Simulation summary

formula, space group, case, method, remark, result
tungsten disilicide, I4/mmm, "Pd diffusing by the vacancy mechanism, W sublattice, paired with V_W, rich limits at the elemental references or the onset of spontaneous vacancy formation, other compounds not considered", optB86b-vdW on r2SCAN geometries, the same calculation in r2SCAN missed its lab check; may not be converged with the cell's size; an upper bound; diffusion in real samples may be far faster, diffusion activation energy at the equilibrium vacancy concentration under W-rich conditions 9.01 eV; diffusion activation energy at the equilibrium vacancy concentration under Si-rich conditions 8.09 eV
ruthenium aluminide, Pm-3m, "K diffusing by the vacancy mechanism, Al sublattice, paired with V_Al, rich limits at the elemental references or the onset of spontaneous vacancy formation, other compounds not considered", optB86b-vdW on r2SCAN geometries, the same calculation in r2SCAN missed its lab check; a structure wasn't relaxed in its final electronic state; a lower path may be missing; the vacancy wasn't relaxed in its final electronic state; diffusion in real samples may be far faster, diffusion activation energy at the equilibrium vacancy concentration under Ru-rich conditions 4.24 eV; diffusion activation energy at the equilibrium vacancy concentration under Al-rich conditions 5.50 eV
aluminum, Fm-3m, "Na diffusing by the vacancy mechanism, substitutional on the Al site, paired with V_Al", r2SCAN, this method missed its lab check on differences between solutes, activation energy of diffusion with equilibrium vacancies 1.32 eV; Ea for diffusion at constant cv 0.59 eV
niobium trialuminide, I4/mmm, "Ga diffusing by the vacancy mechanism, Al sublattice, paired with V_Al, rich limits at the elemental references or the onset of spontaneous vacancy formation, other compounds not considered", optB86b-vdW on r2SCAN geometries, the same calculation in r2SCAN missed its lab check; diffusion in real samples may be far faster, diffusion activation energy at the equilibrium vacancy concentration under Nb-rich conditions 2.54 eV; diffusion activation energy at the equilibrium vacancy concentration under Al-rich conditions 3.10 eV
titanium disilicide, Cmcm, "Sc diffusing by the vacancy mechanism, substituting for Ti, with an Ti vacancy partner, cell setting a < c < b, rich conditions bounded by the elemental phases or by spontaneous vacancy formation, other compounds neglected", RPBE on r2SCAN geometries, the same calculation in r2SCAN missed its lab check; an upper bound; diffusion in real samples may be far faster, diffusion activation energy at the equilibrium vacancy concentration under Ti-rich conditions 7.16 eV; diffusion activation energy at the equilibrium vacancy concentration under Si-rich conditions 5.78 eV
titanium diboride, P6/mmm, "Sc diffusing by the vacancy mechanism, Ti sublattice, paired with V_Ti, rich limits at the elemental references or the onset of spontaneous vacancy formation, other compounds not considered", optB86b-vdW on r2SCAN geometries, the same calculation in r2SCAN missed its lab check; may not be converged with the cell's size; diffusion in real samples may be far faster, diffusion activation energy at the equilibrium vacancy concentration under Ti-rich conditions 11.33 eV; diffusion activation energy at the equilibrium vacancy concentration under B-rich conditions 8.04 eV
ruthenium monosilicide, Pm-3m, "Rh diffusing by the vacancy mechanism, Ru sublattice, paired with V_Ru, rich limits at the elemental references or the onset of spontaneous vacancy formation, other compounds not considered", optB86b-vdW on r2SCAN geometries, the same calculation in r2SCAN missed its lab check; an upper bound; sensitive to the numerical settings; diffusion in real samples may be far faster, diffusion activation energy at the equilibrium vacancy concentration under Ru-rich conditions 4.96 eV; diffusion activation energy at the equilibrium vacancy concentration under Si-rich conditions 4.36 eV
rhodium aluminide, Pm-3m, "Nb diffusing by the vacancy mechanism, Rh sublattice, paired with V_Rh, rich limits at the elemental references or the onset of spontaneous vacancy formation, other compounds not considered", optB86b-vdW on r2SCAN geometries, the same calculation in r2SCAN missed its lab check; an upper bound; diffusion in real samples may be far faster, diffusion activation energy at the equilibrium vacancy concentration under Rh-rich conditions 5.02 eV; diffusion activation energy at the equilibrium vacancy concentration under Al-rich conditions 3.29 eV
molybdenum phosphide, P-6m2, "Mn diffusing by the vacancy mechanism, Mo sublattice, paired with V_Mo, rich limits at the elemental references or the onset of spontaneous vacancy formation, other compounds not considered", optB86b-vdW on r2SCAN geometries, the same calculation in r2SCAN missed its lab check; diffusion in real samples may be far faster, diffusion activation energy at the equilibrium vacancy concentration under Mo-rich conditions 5.94 eV; diffusion activation energy at the equilibrium vacancy concentration under P-rich conditions 4.57 eV
Ag, Fm-3m, "Sc migration by the vacancy mechanism, on Ag's site, paired with a vacancy of Ag", PBEsol on r2SCAN geometries, the same calculation in r2SCAN missed its lab check on differences between solutes, activation energy of diffusion with equilibrium vacancies 1.74 eV; Ea for diffusion at constant cv 0.75 eV
nickel monosilicide, Pnma, "K diffusing by the vacancy mechanism, substitutional on the Si site, paired with a Si vacancy, b < a < c setting, chemical potentials limited by the elemental phases or spontaneous vacancy formation, competing compounds neglected", optB86b-vdW on r2SCAN geometries, the same calculation in r2SCAN missed its lab check; an upper bound; diffusion in real samples may be far faster, diffusion activation energy at the equilibrium vacancy concentration under Ni-rich conditions 1.01 eV; diffusion activation energy at the equilibrium vacancy concentration under Si-rich conditions 2.00 eV
OsAl, Pm-3m, "Sb diffusing by the vacancy mechanism, Os sublattice, paired with V_Os, rich limits at the elemental references or the onset of spontaneous vacancy formation, other compounds not considered", RPBE on r2SCAN geometries, the same calculation in r2SCAN missed its lab check; an upper bound; diffusion in real samples may be far faster, diffusion activation energy at the equilibrium vacancy concentration under Os-rich conditions 3.93 eV; diffusion activation energy at the equilibrium vacancy concentration under Al-rich conditions 3.20 eV
Ru2Al3, I4/mmm, "Ti diffusing by the vacancy mechanism, Ru sublattice, paired with V_Ru, rich limits at the elemental references or the onset of spontaneous vacancy formation, other compounds not considered", optB86b-vdW on r2SCAN geometries, the same calculation in r2SCAN missed its lab check; a structure wasn't relaxed in its final electronic state; an upper bound; diffusion in real samples may be far faster, diffusion activation energy at the equilibrium vacancy concentration under Ru-rich conditions 5.35 eV; diffusion activation energy at the equilibrium vacancy concentration under Al-rich conditions 3.67 eV
vanadium nitride, P-6m2, "Ca diffusing by the vacancy mechanism, substitutional on the V site, paired with a V vacancy, chemical potentials limited by the elemental phases or spontaneous vacancy formation, competing compounds neglected", optB86b-vdW on r2SCAN geometries, the same calculation in r2SCAN missed its lab check; a structure wasn't relaxed in its final electronic state; diffusion in real samples may be far faster, diffusion activation energy at the equilibrium vacancy concentration under V-rich conditions 6.46 eV; diffusion activation energy at the equilibrium vacancy concentration under N-rich conditions 3.73 eV
V2N, P-31m, "Li migration by the vacancy mechanism, on V's site, paired with a vacancy of V, rich limits set by the pure elements or spontaneous vacancies, ignoring other compounds", PBEsol on r2SCAN geometries, the same calculation in r2SCAN missed its lab check; a structure wasn't relaxed in its final electronic state; diffusion in real samples may be far faster, diffusion activation energy at the equilibrium vacancy concentration under V-rich conditions 5.58 eV; diffusion activation energy at the equilibrium vacancy concentration under N-rich conditions 3.90 eV
Nb4N3, I4/mmm, "La diffusing by the vacancy mechanism, Nb sublattice, paired with V_Nb, rich limits at the elemental references or the onset of spontaneous vacancy formation, other compounds not considered", r2SCAN, this method missed its lab check; diffusion in real samples may be far faster, diffusion activation energy at the equilibrium vacancy concentration under Nb-rich conditions 4.86 eV; diffusion activation energy at the equilibrium vacancy concentration under N-rich conditions 3.23 eV
Ti2AlN, P63/mmc, "Cr diffusing by the vacancy mechanism, substitutional on the Al site, paired with V_Al", RPBE on r2SCAN geometries, the same calculation in r2SCAN missed its lab check; diffusion in real samples may be far faster, "diffusion activation energy at the equilibrium vacancy concentration, bulk Al reference 3.76 eV"
vanadium aluminum carbide, P63/mmc, "Ta diffusing by the vacancy mechanism, substitutional on the Al site, paired with V_Al", RPBE on r2SCAN geometries, the same calculation in r2SCAN missed its lab check; diffusion in real samples may be far faster, "diffusion activation energy at the equilibrium vacancy concentration, bulk Al reference 3.84 eV"
zirconium disilicide, Cmcm, "Sn diffusing by the vacancy mechanism, on Si's site, paired with a Si vacancy, axes c < a < b, rich limits from the pure elements or spontaneous vacancy formation, competing phases ignored", RPBE on r2SCAN geometries, the same calculation in r2SCAN missed its lab check; diffusion in real samples may be far faster, diffusion activation energy at the equilibrium vacancy concentration under Zr-rich conditions 0.87 eV; diffusion activation energy at the equilibrium vacancy concentration under Si-rich conditions 1.70 eV
tantalum hemicarbide, P-3m1, "Li diffusing by the vacancy mechanism, Ta sublattice, paired with V_Ta, rich limits at the elemental references or the onset of spontaneous vacancy formation, other compounds not considered", r2SCAN, this method missed its lab check; diffusion in real samples may be far faster, diffusion activation energy at the equilibrium vacancy concentration under Ta-rich conditions 8.11 eV; diffusion activation energy at the equilibrium vacancy concentration under C-rich conditions 7.01 eV
ditantalum nitride, P-31m, "Sc diffusing by the vacancy mechanism, Ta sublattice, paired with V_Ta, rich limits at the elemental references or the onset of spontaneous vacancy formation, other compounds not considered", r2SCAN, this method missed its lab check; diffusion in real samples may be far faster, diffusion activation energy at the equilibrium vacancy concentration under Ta-rich conditions 6.30 eV; diffusion activation energy at the equilibrium vacancy concentration under N-rich conditions 4.76 eV